Compound, Symmetry, System, Theory, Result
BaGeF6, "R-3, No. 148", -, HSEsol+SOC, calculated minimum direct band gap 9.068 eV; second-order elastic constant C11 17.60 GPa; second-order elastic constant C12 -1.91 GPa; second-order elastic constant C13 2.21 GPa; second-order elastic constant C33 29.21 GPa; second-order elastic constant C44 15.40 GPa
ordered Ba0.75Ca0.25Te, "Cmmm, No. 65", "(001)-plane biaxial strain: +2%, cell clamped out of plane", r²SCAN0, calculated minimum direct band gap 3.235 eV
ordered Mg0.5Cd0.5O, "R-3m, No. 166", -, M05-2X, calculated minimum direct band gap 7.124 eV
CdHOBr, "P6_3mc, No. 186", "biaxial ε_∥ = +3%, (0001) plane", AM05, calculated minimum direct band gap 1.619 eV